pristine (0001) facet of α-phase Al2O3, C atom (in C11H10Co2O5; bonded to 2 C and 2 Co) of the adsorbed product of the step CCTBA → CO* + C11H10Co2O5* (CCTBA dissociates at its Co-C bond), coverage 0.73 per nm² by PBEsol ΔSCF on r2SCAN+rVV10 geometries (remark: its lab check passed, but had no case like this; the product may have lower forms) => core-level C 1s binding energy (from the vacuum level of the adsorbate-free surface, calibrated to one measured line) 289.87 eV
α-cristobalite SiO2(101) slab with single (Q3) silanols at a coverage of 4.9 nm⁻², C atom (bonded to 3 H and C; one of 3 alike) of intact adsorbed Sc(MeCp)3, coverage 0.61 per nm² by HSE06 ΔSCF on r2SCAN+rVV10 geometries (remark: its lab check passed, but had no case like this; partly dissociated, with a bond stretched by over 18%) => core-level C 1s binding energy (from the vacuum level of the adsorbate-free surface, calibrated to one measured line) 290.11 eV
clean Ru(0001) surface, C atom (bonded to H and 2 C, and to Ru of the surface; one of 4 alike) of intact adsorbed NiCp2, coverage 0.99 per nm² by r2SCAN ΔSCF on r2SCAN+rVV10 geometries (remark: its lab check passed, but had no case like this; partly dissociated, with a bond stretched by over 18%) => core-level C 1s binding energy (from the Fermi level, calibrated to one measured line) 283.87 eV
bare monoclinic-phase HfO2 (001) substrate, C atom (bonded to 3 F and C; C-F 1.31 to 1.43 Å, C-C 1.54 Å) of intact adsorbed hexafluoroacetylacetone (enol), coverage 0.95 per nm² by PBEsol ΔSCF on r2SCAN+rVV10 geometries (remark: its lab check passed, but had no case like this; the surface is metastable, as it has a lower form; at best metastable, as a reacted form is lower; a bond of the surface opens; less sure, as electrons probably drifted into a level that the hole pulls down) => core-level C 1s binding energy (from the vacuum level of the adsorbate-free surface, calibrated to one measured line) 297.93 eV
hydroxylated (0001) slab of wurtzite ZnO (bridging OH: 5.6 nm⁻²), C atom (bonded to H and 2 C) of intact adsorbed hexafluoroacetylacetone (enol), coverage 0.92 per nm² by PBEsol ΔSCF on r2SCAN+rVV10 geometries (remark: its lab check passed, but had no case like this; the slab has an unscreened polarization field; the slab's own field lowers the top's lines by roughly 0.2 eV against the substrate's; a bond of the surface opens) => core-level C 1s binding energy (from the vacuum level of the adsorbate-free surface, calibrated to one measured line) 287.43 eV
hydroxylated anatase TiO2(001), with 4.7 terminal OH per nm², C atom (bonded to H, O and C, and to O of the surface) of intact adsorbed butanal, coverage 0.78 per nm² by r2SCAN ΔSCF on r2SCAN+rVV10 geometries (remark: the real surface's full reconstruction is left out; at best metastable, as a reacted form is lower; a bond of the surface opens) => core-level C 1s binding energy (from the vacuum level of the adsorbate-free surface, calibrated to one measured line) 293.69 eV
clean Co(0001) surface, C atom (in C2H6Ga; bonded to 3 H and Ga; one of 2 alike) of the adsorbed product of the step GaMe3 → GaMe2* + Me*, coverage 1.19 per nm² by RPBE ΔSCF on r2SCAN+rVV10 geometries (remark: its lab check passed, but had no case like this; the product may have lower forms) => core-level C 1s binding energy (from the Fermi level, calibrated to one measured line) 283.22 eV
GaAs(110) (clean surface), C atom (bonded to H, 2 C and Zr; one of 5 alike) of intact adsorbed ZrCp(NMe2)3, coverage 0.74 per nm² by PBEsol ΔSCF on r2SCAN+rVV10 geometries (remark: its lab check passed, but had no case like this) => core-level C 1s binding energy (from the vacuum level of the adsorbate-free surface, calibrated to one measured line) 289.74 eV
bare Pt(111), C atom (in CH3; bonded to 3 H, and to Pt of the surface; one of 2 alike) of reacted AlMe3 (split into CH3Al (on Pt) and 2 × CH3 (on Pt)), coverage 0.94 per nm² by RPBE ΔSCF on r2SCAN+rVV10 geometries (remark: its lab check passed, but had no case like this; other products may be lower) => core-level C 1s binding energy (from the Fermi level, calibrated to one measured line) 283.03 eV
clean c-TaN(100) with a distorted structure, C atom (bonded to 2 H, C and Al, and to Ta of the surface; one of 2 alike) of intact adsorbed AlEt3, coverage 0.65 per nm² by RPBE ΔSCF on r2SCAN+rVV10 geometries (remark: its lab check passed, but had no case like this; the thin slab distorts; the surface is metastable, as it has a lower form; the slab is probably too thin, so it may be 0.4 eV off) => core-level C 1s binding energy (from the Fermi level, calibrated to one measured line) 284.70 eV
O-covered Mo(110) (0.50 ML, threefold sites, 2×1), C atom (in C11H19O2; bonded to O and 2 C; one of 2 alike) of reacted 2,2,6,6-tetramethyl-3,5-heptanedione (enol) (split into C11H19O2 (on Mo) and H (on O)), coverage 0.55 per nm² by PBEsol ΔSCF on r2SCAN+rVV10 geometries (remark: its lab check passed, but had no case like this; other products may be lower) => core-level C 1s binding energy (from the Fermi level, calibrated to one measured line) 285.57 eV